First-principles data

a free-standing (-111) film of 6 cation layers cut from monoclinic (P21/c) HfO2, bare, doped with 1 Y for Hf and 1 interstitial H per 44 Å² cell, dopants in the outermost cation layer / LDA on r2SCAN+rVV10 geometries (remark: the same calculation in r2SCAN+rVV10 missed its lab check) / Y seg. energy vs. mid-slab position (favourable when negative): -1.714 eV per Y